{"formula": "monoclinic HfO2(001) on amorphous SiO2", "case": "O vacancy with added 2 H (charge +4; 1.6 Å into the monoclinic HfO2 from the interface; nearest its centre are O at 2.1 Å, Hf at 2.1 Å and O at 2.2 Å) in a stack", "xc": "PBEsol on HSE06 geometries", "remark": "atoms' shifts narrowly missed their lab check; one small model of the interface; the passivant doesn't stay bonded at the defect", "initial-state shift in the 1s binding energy of one oxygen atom caused by the defect centered 2.1 Å away [eV]": 2.60, "initial-state shift in the 4f binding energy of one hafnium atom caused by the defect centered 2.1 Å away [eV]": 1.51, "initial-state shift in the 1s binding energy of one oxygen atom caused by the defect centered 2.2 Å away [eV]": 1.09, "initial-state shift in the 1s binding energy of one oxygen atom caused by the defect centered 2.5 Å away [eV]": 2.54, "initial-state shift in the 1s binding energy of one oxygen atom caused by the defect centered 2.7 Å away [eV]": 1.07, "initial-state shift in the 4f binding energy of one hafnium atom caused by the defect centered 2.7 Å away [eV]": 1.38}